First-principles data

With DFT (r2SCAN), we obtain for ordered Ta$_{1.5}$Nb$_{0.5}$V$_{3}$Al (R3m, #160) a formation energy of -0.17 eV/atom.
With r2SCAN+SOC, we obtain for TaW2MoP4 (Amm2) a formation energy of -0.63 eV/atom.
With DFT (PBEsol), we obtain for ZrIrP (F-43m, #216) a formation energy of -0.96 eV/atom.
With r2SCAN+rVV10, we obtain for Fr$_{2}$Rb$_{2}$Cu$_{3}$AgTe$_{4}$ (Cm, #8) a formation energy of -0.67 eV/atom.
Calculations on VNi$_{2}$Ag (P4/mmm, #123) with PET-OMat-S (machine-learned potential) yield a formation energy of 0.01 eV/atom.
Calculations on InBPAs (Pmm2, #25) with PBEsol+D3(BJ) (remark: doubtful: it includes the strain energy of another functional's geometry) yield a formation energy of 0.07 eV/atom.
With DFT-LDA, we obtain for NbPd (P4/nmm, #129) a formation energy of -0.30 eV/atom.
With DFT (r2SCAN), we obtain for Na4LiInO4 (C2) a formation energy of -1.52 eV/atom.
Calculations on Cd$_{2}$MgSTe$_{2}$ (I-4m2, #119) with rSCAN yield a formation energy of -0.77 eV/atom.
With DFT (r2SCAN), we obtain for Hf$_{2}$Ir$_{6}$C (Fm-3m, #225) a formation energy of -0.69 eV/atom.
With PET-MAD-S 1.6+D3(BJ) (machine-learned potential), we obtain for ordered Cd$_{0.8}$Mg$_{0.2}$S$_{0.2}$Te$_{0.8}$ (R3m, #160) a formation energy of -0.68 eV/atom.
With RPA@r2SCAN, we obtain for Sc2N (P-3m1) a formation energy of -1.30 eV/atom.
Calculations on HfTa$_{2}$O$_{7}$ (Pa-3, #205) with r2SCAN+D3(BJ)-ATM (remark: doubtful: it includes the strain energy of another functional's geometry) yield a formation energy of -3.16 eV/atom.
Calculations on InGaSe$_{3}$ (Cc, #9) with MACE-MPA-0 (machine-learned potential) yield a formation energy of -0.57 eV/atom.
With DFT (PBEsol), we obtain for La2MgZnN (P4/mmm) a formation energy of -0.60 eV/atom.
With DFT (PBEsol), we obtain for FrAu3S2 (P-3m1) a formation energy of -0.43 eV/atom.